{"compound": "Mg2ScSn", "space_group": "P4/mmm", "system": "+1.2% biaxial strain in the (001) plane", "method": "vdW-DF-cx", "average DOS within approximately ±0.2 eV of the Fermi level [states/eV per atom]": 0.389, "average v_F [10⁵ m/s]": 6.189, "strain energy per atom [meV/atom]": 2.541, "avg. in-plane stress (+ = tension) [GPa]": 1.629}
{"compound": "BaCdGaGe2", "space_group": "I-4m2", "method": "rev-vdW-DF2", "average DOS within approximately ±0.2 eV of the Fermi level [states/eV per atom]": 0.362}
{"compound": "CaLaNiCu", "space_group": "Amm2", "method": "r2SCAN+SOC", "average DOS within approximately ±0.2 eV of the Fermi level [states/eV per atom]": 0.726, "average v_F [10⁵ m/s]": 3.504}
{"compound": "MoP2", "space_group": "Cmc2_1", "method": "GGA-PBEsol", "average DOS within approximately ±0.2 eV of the Fermi level [states/eV per atom]": 0.167, "directionally averaged bare plasma frequency [eV]": 2.050, "direction-averaged ρλ [10⁻¹⁶ Ω m²]": 47.28}
{"compound": "BaRhIrAl2", "space_group": "I-4m2", "method": "LDA", "average DOS within approximately ±0.2 eV of the Fermi level [states/eV per atom]": 0.260}
{"compound": "BaLaCu2Ge2", "space_group": "P-3m1", "method": "HSE", "average DOS within approximately ±0.2 eV of the Fermi level [states/eV per atom]": 0.363}
{"compound": "Zr3RuZn2", "space_group": "P4/mmm", "method": "HSEsol", "average DOS within approximately ±0.2 eV of the Fermi level [states/eV per atom]": 0.206}
{"compound": "AuBe5-type ZrNi5", "method": "PBEsol+SOC", "average DOS within approximately ±0.2 eV of the Fermi level [states/eV per atom]": 1.219, "largest single-site spin moment (m_max) [μB]": 0.220, "maximum absolute site-resolved orbital moment m_orb [μB]": 0.041}
{"compound": "TiNbGa6", "space_group": "P4/mmm", "method": "WC+SOC", "average DOS within approximately ±0.2 eV of the Fermi level [states/eV per atom]": 0.234}
{"compound": "Y2ZrZn", "space_group": "P4mm", "system": "in the unit cell of Sc2ZrZn", "method": "LDA", "average DOS within approximately ±0.2 eV of the Fermi level [states/eV per atom]": 0.954, "average v_F [10⁵ m/s]": 2.979}
{"compound": "LiMn3S4F2", "space_group": "P-3m1", "method": "r²SCAN", "average DOS within approximately ±0.2 eV of the Fermi level [states/eV per atom]": 0.260, "spin polarisation near the Fermi level [%]": 94.77, "largest single-site spin moment (m_max) [μB]": 4.169}
{"compound": "ZrMoS4", "space_group": "R3m", "method": "HSE06+D3(BJ)", "average DOS within approximately ±0.2 eV of the Fermi level [states/eV per atom]": 0.211}
{"compound": "A15 Fe", "space_group": "Pm-3n", "system": "(001) in-plane biaxial strain of +2.4%", "method": "r²SCAN", "average DOS within approximately ±0.2 eV of the Fermi level [states/eV per atom]": 0.778, "spin polarisation near the Fermi level [%]": -68.96, "largest single-site spin moment (m_max) [μB]": 2.877, "strain energy per atom [meV/atom]": 15.78, "avg. in-plane stress (+ = tension) [GPa]": 8.252, "lab value": "unstrained Fe (γ (fcc)): ordered moment 0.7 μB (for Fe, precipitates in fcc copper, 1.5-4.6 K, neutron diffraction)"}
{"compound": "TiIrRuCu", "space_group": "Pmmm", "method": "r2SCAN+D3(BJ)", "average DOS within approximately ±0.2 eV of the Fermi level [states/eV per atom]": 0.930, "average v_F [10⁵ m/s]": 3.307, "directionally averaged bare plasma frequency [eV]": 5.408, "direction-averaged ρλ [10⁻¹⁶ Ω m²]": 7.720}
{"compound": "D022 NbNi3", "system": "uniaxially strained by -0.5% along [110]", "method": "GGA-PBEsol", "average DOS within approximately ±0.2 eV of the Fermi level [states/eV per atom]": 0.415, "average v_F [10⁵ m/s]": 4.044, "strain energy per atom [meV/atom]": 0.269, "uniaxial stress (tension positive) [GPa]": -1.470}
{"compound": "ScAgSn", "space_group": "F-43m", "method": "LDA", "average DOS within approximately ±0.2 eV of the Fermi level [states/eV per atom]": 0.138}
{"compound": "LaIr2B2N", "space_group": "I4/mmm", "system": "uniaxial [001] strain of +1.6%, laterally clamped", "method": "SCAN+rVV10", "average DOS within approximately ±0.2 eV of the Fermi level [states/eV per atom]": 0.185, "strain energy per atom [meV/atom]": 3.908, "uniaxial stress (tension positive) [GPa]": 6.231}
{"compound": "CoPdPt2N", "space_group": "P4/mmm", "system": "in the unit cell of CoPdNi2N", "method": "OFR2", "average DOS within approximately ±0.2 eV of the Fermi level [states/eV per atom]": 0.938, "spin polarisation near the Fermi level [%]": -35.31, "largest single-site spin moment (m_max) [μB]": 1.347}
{"compound": "CaPr2S3", "space_group": "P-3m1", "system": "on the lattice of CaLu2S3", "method": "HSE", "average DOS within approximately ±0.2 eV of the Fermi level [states/eV per atom]": 0.273, "spin polarisation near the Fermi level [%]": 11.19, "largest single-site spin moment (m_max) [μB]": 1.953}
{"compound": "Ga4NAs2P", "space_group": "R3m", "method": "MS-B86bl", "average DOS within approximately ±0.2 eV of the Fermi level [states/eV per atom]": 0.070}
{"compound": "Lu2PdAg", "space_group": "P4/mmm", "method": "WC", "remark": "doubtful", "average DOS within approximately ±0.2 eV of the Fermi level [states/eV per atom]": 0.570, "average v_F [10⁵ m/s]": 6.554}
{"compound": "Nb2Ge", "space_group": "P-62m", "method": "GGA-PBEsol", "average DOS within approximately ±0.2 eV of the Fermi level [states/eV per atom]": 0.942}
{"compound": "CaMg2Ag3", "space_group": "P4/mmm", "method": "optPBE-vdW", "average DOS within approximately ±0.2 eV of the Fermi level [states/eV per atom]": 0.398}
{"compound": "CdNbNi2", "space_group": "P4/mmm", "system": "on the lattice of CdNbPt2", "method": "WC", "average DOS within approximately ±0.2 eV of the Fermi level [states/eV per atom]": 0.804}
{"compound": "Ga5PBi3Sb", "space_group": "Imm2", "method": "HSE", "average DOS within approximately ±0.2 eV of the Fermi level [states/eV per atom]": 0.023}
{"compound": "Ag2PtCuAl2", "space_group": "C2", "method": "r2SCAN+rVV10", "average DOS within approximately ±0.2 eV of the Fermi level [states/eV per atom]": 0.326}
{"compound": "MgAuIn", "space_group": "F-43m", "method": "MS2", "average DOS within approximately ±0.2 eV of the Fermi level [states/eV per atom]": 0.385, "average v_F [10⁵ m/s]": 11.00}
{"compound": "HfNbSe4", "space_group": "P2/m", "method": "MS0", "average DOS within approximately ±0.2 eV of the Fermi level [states/eV per atom]": 0.407}
{"compound": "Ti2Rh", "space_group": "I4/mmm", "system": "under biaxial strain of -3.6% in the (001) plane, other dimensions fixed", "method": "r²SCAN", "remark": "doubtful: the average over energy may be far from the value at the Fermi level itself, and can even change the other way", "average DOS within approximately ±0.2 eV of the Fermi level [states/eV per atom]": 0.381}
{"compound": "NbB3", "space_group": "R-3m", "method": "optB88-vdW", "average DOS within approximately ±0.2 eV of the Fermi level [states/eV per atom]": 0.421}
{"compound": "Pb3MgPtTe5", "space_group": "R3m", "method": "BEEF-vdW", "average DOS within approximately ±0.2 eV of the Fermi level [states/eV per atom]": 0.390}
{"compound": "BaPd2Cu3", "space_group": "P6/mmm", "system": "in the unit cell of BaNi2Cu3", "method": "r2SCAN+SOC", "average DOS within approximately ±0.2 eV of the Fermi level [states/eV per atom]": 0.256}